Q: What does DFT (PBEsol) give for Ag diffusion along the Σ5(310)[001] STGB in fcc Rh (remark: the same calculation in r2SCAN missed its lab check; may depend on the cell's width)?
A: The silver interstitial or interstitialcy migration barrier in the [001] direction is 1.00 eV and the silver interstitial or interstitialcy migration barrier in the [1-30] direction is 1.16 eV.